DFT results

| compound | case | theory | E − E$_{ref}$ in BEEF-vdW (ref: lower-energy structure in the trial report) [meV per atom] |
|---|---|---|---|
| B8 BaO | compare: structure | BEEF-vdW against the same structure | 31 |